* θ-aluminium oxide, neutral vacancy on the oxygen sublattice (on the site with bonds of Al 1.80, Al 1.94, Al 2.00, Al 2.00 Å), q=0: CCSD(T) embedded in RPA+ (remark: this method missed its lab check) formation energy referenced to half an isolated O2 molecule 7.58 eV
* ordered ferroelectric Hf0.5Zr0.5O2, neutral vacancy on the oxygen sublattice (on the site with bonds of Hf 2.04, Hf 2.14, Zr 2.17 Å), q=0: RPA+ on HSE06's orbitals (remark: this method missed its lab check) formation energy referenced to half an isolated O2 molecule 6.82 eV
* KCl, neutral Cl vacancy, rock-salt, charge 0, unpaired electrons: 1: CCSD(T) embedded in RPA+ (remark: this method missed its lab check) formation energy referenced to half an isolated Cl2 molecule 5.08 eV
* orthorhombic yttrium(III) fluoride, neutral vacancy on the fluorine sublattice (on the site with bonds of Y 2.29, Y 2.30, Y 2.50 Å), q=0, unpaired electrons: 1: RPA+ on HSE06's orbitals (remark: not checked against measurements) formation energy referenced to half an isolated F2 molecule 7.10 eV